Computed values

With r²SCAN, we obtain for Mg₆CdZnO₈ (space group No. 12) an electron effective mass of 0.37 m_0.

With CHGNet 0.3.0 (machine-learned potential), we obtain for CaCoCO2 (space group P4/mmm) an average volume per atom of 10.6 Å^3/atom.

Calculations on CsCl-type SrCd with GGA-PBE yield a bulk modulus B of 24 GPa.

With rVV10+SOC, we obtain for HfNi₂Si₂ (space group No. 139) (+2% equibiaxial strain in (001), other strain components zero) a calculated E_gap of 0.00 eV.

With PBE+D4, we obtain for As₂SeTe₂ (space group No. 166) a lowest q = 0 optical phonon frequency ν_opt (minus sign if imaginary) of 58.03 cm-1.

With GGA-PBEsol, we obtain for Ni2AuPb (space group Fm-3m) (on the lattice of Ni2AuSn) a density of electronic states g(E) within roughly 0.2 eV on either side of the Fermi level of 0.540 states/eV per atom, a Fermi velocity averaged over the Fermi surface of 6.458 10⁵ m/s and a maximum spin magnetic moment on a single atom of 0.000 μ_B.

With r²SCAN+rVV10, we obtain for WV₃Se₇Te (space group No. 156) a magnetic moment of 0.24 Bohr magnetons per atom.

Calculations on BaAlGaO₃Cl₂ (space group No. 190) with GGA-PBEsol yield a mh* (harmonic average over directions) of 0.882 m_0.